1. β-Si3N4, (0001) surface plane, t_film = 5.9 Å: WC (remark: doubtful: it includes the strain energy of another functional's geometry) γ_surf 2.75 J m⁻²; vs lab value: Si3N4 (phase not stated): mean surface energy 1.8 J/m² (powder, clean, not oxidised)
2. tetragonal TaGa3 intermetallic (I4/mmm), (100) surface plane, t_film = 9.5 Å: PBE (remark: doubtful: it includes the strain energy of another functional's geometry) γ_surf 1.36 J m⁻²
3. monoclinic NiCuAl intermetallic (Cm), (010) surface plane, t_film = 6.8 Å: PBE γ_surf 1.72 J m⁻²
4. monoclinic ordered Ga0.4Al0.6P0.6As0.4 (Cm), (010) surface plane, t_film = 3.9 Å: PBE (remark: doubtful: it includes the strain energy of another functional's geometry) γ_surf 0.63 J m⁻²
5. tetragonal indium aluminum antimonide (InAl2Sb3) (I-4m2), (100) surface plane, t_film = 6.7 Å: r2SCAN γ_surf 0.60 J m⁻²
6. orthorhombic Li2SiO3 (Cmc21), (110) surface plane, t_film = 9.3 Å: PET-MAD-S 1.6 (machine-learned potential) γ_surf 1.10 J m⁻²
7. WC-type NbN (P-6m2), (11-20) surface, 8.8 Å film: MACE-MPA-0 (machine-learned potential) γ_surf 2.39 J m⁻²
8. NbS2 (I41/amd), (001) surface, 11.9 Å film: r2SCAN (remark: doubtful: it includes the strain energy of another functional's geometry) γ_surf 0.49 J m⁻²
9. In2Al3As5 (R3m), (11-20) surface, 6.2 Å film: LDA (remark: doubtful: it includes the strain energy of another functional's geometry) γ_surf 0.81 J m⁻²
10. C49 TiSi2 (Cmcm), (110) surface, 10.3 Å film: rev-vdW-DF2 (remark: doubtful: it includes the strain energy of another functional's geometry) γ_surf 2.11 J m⁻²
11. monoclinic ordered Ta0.5Nb0.5As0.5P0.5 (Pc), (010) surface plane, t_film = 14.3 Å: RPBE (remark: doubtful: it includes the strain energy of another functional's geometry) γ_surf 1.74 J m⁻²
12. rhombohedral TiSiC2 (R3m), (11-20) surface plane, t_film = 9.5 Å: PBE (remark: doubtful: it includes the strain energy of another functional's geometry) γ_surf 1.86 J m⁻²